{"formula": "ThNi4B", "sg": "P6/mmm", "case": "(0001) surface, no spin", "xc": "DFT-r2SCAN", "surface energy [J m-2]": 1.85}
{"formula": "Mg-Ir-Cu compound Mg2IrCu3", "sg": "R-3m", "case": "(10-11)-oriented surface", "xc": "DFT-r2SCAN", "surface energy [J m-2]": 1.52}
{"formula": "Dy-Pt-In compound DyPt2In", "sg": "P6_3/mmc", "case": "(10-13)-oriented surface", "xc": "DFT-PBEsol", "surface energy [J m-2]": 1.35}
{"formula": "nickel aluminum germanide (Ni4AlGe3)", "sg": "Cm", "case": "(510)-oriented surface, NM calculation", "xc": "DFT-r2SCAN", "surface energy [J m-2]": 1.51}
{"formula": "VFe4", "sg": "Fmmm", "case": "(110) surface", "xc": "DFT-r2SCAN", "surface energy [J m-2]": 2.72}
{"formula": "Zr-Zn-Ga compound Zr2Zn3Ga3", "sg": "Pmmm", "case": "(111)-oriented surface", "xc": "DFT-r2SCAN", "surface energy [J m-2]": 1.68}
{"formula": "Nb3Sb2Te5", "sg": "Pm-3m", "case": "(211) surface", "xc": "DFT-r2SCAN", "surface energy [J m-2]": 0.83}
{"formula": "CuAsTe", "sg": "Pnma", "case": "(201)-oriented surface", "xc": "r2SCAN+rVV10", "remark": "perhaps lowered by a distortion", "surface energy [J m-2]": 0.52}
{"formula": "silver copper aluminum oxide (AgCuAl2O4)", "sg": "P-6m2", "case": "(21-30)-oriented surface", "xc": "r2SCAN+rVV10", "surface energy [J m-2]": 1.62}
{"formula": "Ca2CoGe2O7", "sg": "P-42_1m", "case": "(111)-oriented surface", "xc": "DFT-r2SCAN", "surface energy [J m-2]": 0.92}
{"formula": "calcium titanium selenide (CaTiSe2)", "sg": "R-3m", "case": "(10-14)-oriented surface", "xc": "DFT-r2SCAN", "surface energy [J m-2]": 0.48}
{"formula": "Lu11Y12ZrO26(O2)11", "sg": "P1", "case": "(10-1)-oriented surface", "xc": "DFT-r2SCAN", "remark": "may be polar", "surface energy [J m-2]": 1.24}